## Cu$_{23}$Ag$_{17}$ in P1, (001) facet
RPBE results
remark: relaxed again to a volume 8% larger than its try's
adsorption energy of CO by RPBE: -0.55 eV
adsorption energy of COOH by RPBE: 0.03 eV
adsorption energy of CO less that of COOH by RPBE: -0.58 eV

## hexagonal Sb$_2$Te in P$\bar{3}$m1, (0001) facet
RPBE results
adsorption energy of CO by RPBE: 0.00 eV
adsorption energy of COOH by RPBE: 0.82 eV
adsorption energy of CO less that of COOH by RPBE: -0.81 eV

## SrRh$_6$As$_4$ in P$\bar{6}$m2, (20$\bar{2}$1) facet
RPBE results
adsorption energy of CO by RPBE: -2.13 eV

## SnTaSe$_2$ in P$\bar{6}$m2, (0001) facet
RPBE results
adsorption energy of CO by RPBE: -0.01 eV
adsorption energy of COOH by RPBE: 0.16 eV
adsorption energy of CO less that of COOH by RPBE: -0.17 eV

## RbMo3Te3 in P63/m, (10-10) surface
RPBE results
remark: relaxed again to an a axis 6% longer than its try's
adsorption energy of CO by RPBE: -0.10 eV
adsorption energy of COOH by RPBE: 0.11 eV
adsorption energy of CO less that of COOH by RPBE: -0.20 eV

## NbW$_4$ in C2/m
RPBE results
remark: −1.70 eV and −1.91 eV on other faces
adsorption energy of CO by RPBE: -1.92 eV

## Sr$_2$PdGa in R3m, (0001) facet
RPBE results
adsorption energy of CO by RPBE: -0.44 eV

## SrPd5Sb3 in Cmcm, (010) surface
RPBE results
adsorption energy of CO by RPBE: -1.05 eV